First-principles data

Calculations on an O atom (neighbours Zn at 1.81 Å (which has 3 O), Ga at 1.86 Å (4 O), Zn at 1.99 Å (4 O); 2.44 Å from the defect) at an O vacancy (charge +2; the missing O was bonded to 1 Ga and 3 Zn; nearest metals Ga at 2.1 Å, Zn at 2.4 Å, Zn at 2.4 Å, Zn at 2.6 Å and Zn at 3.3 Å) in amorphous Ga-Zn oxide (Ga:Zn = 1:2) (1 eV broadening, energy scale calibrated to ZnO's measured peak) with r2SCAN with a full core hole (remark: not checked against measurements; a learned potential made the glass; includes a lasting rearrangement of the glass) yield a peak cross-section of the O K-edge absorption (1st of 3 peaks) of 1.01 Mb, a peak cross-section of the O K-edge absorption (2nd of 3 peaks) of 0.42 Mb and a peak cross-section of the O K-edge absorption (3rd of 3 peaks) of 0.34 Mb.
With r2SCAN with half a core hole, we obtain for an O atom (of a hydroxyl; neighbours Ga at 1.88 Å (which has 4 O), Zn at 2.17 Å (4 O); H at 0.972 Å; 0.97 Å from the defect) at interstitial H (charge +1; as a hydroxyl; nearest metals Ga at 2.4 Å, Zn at 2.7 Å, Zn at 2.9 Å, Zn at 2.9 Å and Ga at 3.1 Å) in low-density amorphous InGaZnO4 (5.24 g/cm³) (1 eV broadening, energy scale calibrated to ZnO's measured peak) (remark: not checked against measurements; a learned potential made the glass) a peak cross-section of the O K-edge absorption (the only peak) of 1.45 Mb.
With r2SCAN with a full core hole, we obtain for an O atom (neighbours In at 2.14 Å (which has 6 O), In at 2.16 Å (5 O), In at 2.16 Å (6 O), In at 2.32 Å (6 O)) in amorphous In-Zn oxide (In:Zn = 5:1) (defect-free, quenched sample 1, 1 eV broadening, energy scale calibrated to ZnO's measured peak) (remark: not checked against measurements; a learned potential made the glass) a peak cross-section of the O K-edge absorption (1st of 4 peaks) of 1.05 Mb, a peak cross-section of the O K-edge absorption (2nd of 4 peaks) of 0.69 Mb, a peak cross-section of the O K-edge absorption (3rd of 4 peaks) of 0.76 Mb and a peak cross-section of the O K-edge absorption (4th of 4 peaks) of 0.36 Mb.
With LAK with a full core hole on r2SCAN geometries, we obtain for an O atom (neighbours Zn at 1.93 Å (which has 4 O), Zn at 1.96 Å (4 O), Zn at 2.00 Å (4 O), In at 2.29 Å (5 O); 2.48 Å from the defect) at an O vacancy (charge +2; the missing O was bonded to 1 In, 1 Ga and 2 Zn; nearest metals Zn at 2.1 Å, Zn at 2.1 Å, In at 2.4 Å, Ga at 2.6 Å and In at 3.0 Å) in amorphous mixed oxide of indium, gallium and zinc in the atomic proportions 2:1:3 (1 eV broadening, energy scale calibrated to ZnO's measured peak) (remark: not checked against measurements; a learned potential made the glass) a peak cross-section of the O K-edge absorption (1st of 2 peaks) of 1.12 Mb and a peak cross-section of the O K-edge absorption (2nd of 2 peaks) of 0.55 Mb.
Calculations on an O atom (neighbours Ga at 1.85 Å (which has 4 O), Zn at 1.98 Å (5 O), In at 2.07 Å (4 O)) in amorphous mixed oxide of indium, gallium and zinc in the atomic proportions 2:3:1 (defect-free, quenched sample 2, 1 eV broadening, energy scale calibrated to ZnO's measured peak) with LAK with a full core hole on r2SCAN geometries (remark: not checked against measurements; a learned potential made the glass) yield a peak cross-section of the O K-edge absorption (1st of 3 peaks) of 1.28 Mb, a peak cross-section of the O K-edge absorption (2nd of 3 peaks) of 0.74 Mb and a peak cross-section of the O K-edge absorption (3rd of 3 peaks) of 0.44 Mb.